First-principles data

GaBAs2 [R3m, #160], +1% biaxial strain in the (10-10) plane, other dimensions held | PBEsol | strain energy Es 2.359 meV/atom | mean in-plane stress (negative in compression) 2.305 GPa
ScAgSe2 [R3m, #160], +1.5% uniaxial strain along [0001] | PBEsol (remark: without LO-TO splitting) | maximum zone-center phonon frequency (no LO-TO splitting) 279 cm-1